Calculations on the point defect Pb_Sn in hexagonal Ti₃Sn (x_Pb = 16.7%) with BLYP yield a near-Fermi-level density of states (DOS, window half-width ≈ 0.4 eV) of 1.281 states/eV per atom.
With HSE06, we obtain for a neutral Ca-on-Mg antisite in CaMgZn2Al2 (P-3m1) (36-atom cell) a near-Fermi-level density of states (DOS, window half-width ≈ 0.4 eV) of 0.317 states/eV per atom.
With SCAN+rVV10, we obtain for the point defect Hf_Ti in P1 Pt5 Ti1 (P4/mmm, No. 123) (1/4 substitution) a near-Fermi-level density of states (DOS, window half-width ≈ 0.4 eV) of 0.506 states/eV per atom.
With r2SCAN+D3(BJ)+SOC, we obtain for Cd substituting for Al (site 1 of 3) in PtCuAl6 (Pmmm) (1 in 24) a near-Fermi-level density of states (DOS, window half-width ≈ 0.4 eV) of 0.349 states/eV per atom.
Calculations on Hf2TiGe2 (P4/mbm) with PBEsol yield a near-Fermi-level density of states (DOS, window half-width ≈ 0.4 eV) of 0.772 states/eV per atom.
Calculations on the point defect Pt_Au in Au2 Nb1 (P6/mmm, No. 191) (x_Pt = 8.33%) with GAM yield a near-Fermi-level density of states (DOS, window half-width ≈ 0.4 eV) of 0.360 states/eV per atom.
Calculations on Ga1 Ni1 Sn1 (F-43m, No. 216) with HSE06 yield a near-Fermi-level density of states (DOS, window half-width ≈ 0.4 eV) of 0.269 states/eV per atom.
With optPBE-vdW, we obtain for Pd substituting for Co in Fe2Co (P-6m2) (1 in 18) a near-Fermi-level density of states (DOS, window half-width ≈ 0.4 eV) of 1.444 states/eV per atom, a spin polarisation near the Fermi level of -38.65 %, a total magnetization of the cell of 117.6 μ_B and a highest spin moment of any atom of 2.533 μ_B.
Calculations on P1 Pd8 Zn2 (P4/mmm, No. 123) with vdW-DF3-opt1 yield a near-Fermi-level density of states (DOS, window half-width ≈ 0.4 eV) of 0.697 states/eV per atom.
Calculations on Ti substituting for Nb in Nb2Rh9Zn (P4/mmm) (25% Ti) with optB88-vdW yield a near-Fermi-level density of states (DOS, window half-width ≈ 0.4 eV) of 0.877 states/eV per atom.
Calculations on Ag3 Al4 Ga1 La2 (P-4m2, No. 115) with PBEsol yield a near-Fermi-level density of states (DOS, window half-width ≈ 0.4 eV) of 0.491 states/eV per atom.
Calculations on Pd2Au (I4/mmm) with r²SCAN yield a near-Fermi-level density of states (DOS, window half-width ≈ 0.4 eV) of 1.171 states/eV per atom.
With r2SCAN+D3(BJ), we obtain for S substituting for P (7-fold site) in Sc2Ru12P7 (P-6) (1 in 14) a near-Fermi-level density of states (DOS, window half-width ≈ 0.4 eV) of 0.435 states/eV per atom.
Calculations on the point defect Fe_Co⁰ (8-fold site) in Al1 Co1 Fe1 (P3m1, No. 156) (supercell of 36 atoms) with mBEEF (remark: doubtful: a reported test of magnetic order or of stability may not show what is said of it) yield a near-Fermi-level density of states (DOS, window half-width ≈ 0.4 eV) of 0.549 states/eV per atom, a spin polarisation near the Fermi level of -28.51 % and a total magnetization of the cell of 40.9 μ_B.
Calculations on As2 Te5 (C2/m, No. 12) with HSE06+D3(BJ) yield a near-Fermi-level density of states (DOS, window half-width ≈ 0.4 eV) of 0.111 states/eV per atom.
With r²SCAN, we obtain for the point defect P_Se (next to 1 Nb and 2 Ti) in a sheet of Nb2 Se6 Ti1 (1/18 substitution) a near-Fermi-level density of states (DOS, window half-width ≈ 0.4 eV) of 0.458 states/eV per atom.